DFT results

[DFT (r2SCAN)] Pb4CdSTe4 (R-3m), at 8 GPa: a-axis lattice constant = 4.301 Å, length of lattice vector c = 52.19 Å, density = 8.841 g cm⁻³, avg. NN distance rNN = 2.994 Å, smallest first-neighbour distance of sulfur = 2.898 Å, first-shell S bond distance (max.) = 2.898 Å
[hybrid DFT (HSE06)] Mg2Zn3S4Te (R3m), -1.5% biaxial strain in the (0001) plane: a-axis lattice constant = 3.930 Å, length of lattice vector c = 50.16 Å, density = 3.717 g cm⁻³, avg. NN distance rNN = 2.399 Å, smallest first-neighbour distance of tellurium = 2.653 Å, first-shell Te bond distance (max.) = 2.764 Å
[DFT (r2SCAN)] tetragonal Na₃H₂At (I4/mmm), biaxial ε∥ = -1%, (001) plane: a-axis lattice constant = 4.537 Å, length of lattice vector c = 12.11 Å, density = 3.744 g cm⁻³, avg. NN distance rNN = 2.488 Å, smallest first-neighbour distance of astatine = 3.208 Å, first-shell At bond distance (max.) = 3.208 Å
[r2SCAN+D3(BJ)] trigonal HfSn₃SSe₇ (P3m1): a-axis lattice constant = 3.785 Å, length of lattice vector c = 24.77 Å, density = 6.047 g cm⁻³, avg. NN distance rNN = 2.678 Å, smallest first-neighbour distance of hafnium = 2.675 Å, first-shell Hf bond distance (max.) = 2.676 Å